{"compound": "triclinic LiFe(AsO4)(OH)", "space_group": "P-1", "method": "r2SCAN+SOC", "magnetocrystalline anisotropy constant [MJ/m³]": 0.11, "magnetic anisotropy energy (MAE) [meV per magnetic atom]": 0.067}
{"compound": "Cr3NiAs4", "space_group": "P2/m", "method": "r2SCAN+SOC", "magnetocrystalline anisotropy constant [MJ/m³]": 0.078, "magnetic anisotropy energy (MAE) [meV per magnetic atom]": 0.016}